Within r2SCAN+SOC, substitutional silver on the copper site (AgCu) in Pd₅CuIn₂ in Pbam, orthorhombic (1-in-4 replacement) is found to have a density of states N(E) averaged over approximately EF ± 0.4 eV of 0.359 states/eV per atom.
TiMoGe₄ in Pmn2₁, orthorhombic was studied in TPSS, where its density of states N(E) averaged over approximately EF ± 0.4 eV equals 0.564 states/eV per atom and its energy of mixing ΔE_mix (reference states: TiGe₂ and MoGe₂, both in space group Pnma) equals 53.16 meV per atom.
Substitutional yttrium on the barium site (YBa) in Ba₂SrMgO in P4/mmm, tetragonal (1-in-12 replacement) was studied in HSE03, where its density of states N(E) averaged over approximately EF ± 0.4 eV equals 0.670 states/eV per atom.
Within hybrid DFT (HSE06), Ti₅As₂S in Pbam, orthorhombic is found to have a density of states N(E) averaged over approximately EF ± 0.4 eV of 0.429 states/eV per atom.